First-principles data

intermetallic In3Sn [C2/m]; r2SCAN; net magnetic moment μ 0.00 μB per atom
lanthanum tin oxide (La2SnO) [Cmcm]; r2SCAN; net magnetic moment μ 0.00 μB per atom
intermetallic Y4AgIn3 [Im-3m]; r2SCAN; net magnetic moment μ 0.00 μB per atom
CuBC4N4 [P-43m]; optB86b-vdW; net magnetic moment μ 0.00 μB per atom
sodium manganese chloride (NaMnCl4) [C2/c]; r2SCAN+rVV10; net magnetic moment μ 0.00 μB per atom
La3SiTe2 [Fddd]; r2SCAN+rVV10; net magnetic moment μ 0.00 μB per atom
tungsten boride (W3B) [Cmcm]; r2SCAN; net magnetic moment μ 0.00 μB per atom
Sr2Sn3O8 [C2/m]; r2SCAN; net magnetic moment μ 0.00 μB per atom
Hg3Se2S [Cc]; r2SCAN+rVV10; net magnetic moment μ 0.00 μB per atom
intermetallic RuAgSn4 [I4/mcm]; r2SCAN+rVV10; net magnetic moment μ 0.00 μB per atom
NdCF [C2/m]; rev-vdW-DF2 (remark: 4f moments left out); net magnetic moment μ 0.00 μB per atom
Tl3VO4 [Imm2]; r2SCAN; net magnetic moment μ 0.00 μB per atom